Calculated properties

[HSE06 on r2SCAN geometries] InGaZnO₄ in the amorphous state, O atom (bonded to 1 In, 2 Ga and 1 Zn; 2.91 Å from the defect) at interstitial H (charge -1; as H on metal; nearest metals In at 1.8 Å, Zn at 2.0 Å, In at 2.2 Å, In at 2.7 Å and Zn at 2.8 Å) (remark: such values missed their lab check; a learned potential made the glass; usually not the lowest form at this charge): ¹⁷O quadrupolar coupling constant C_Q = 3.98 MHz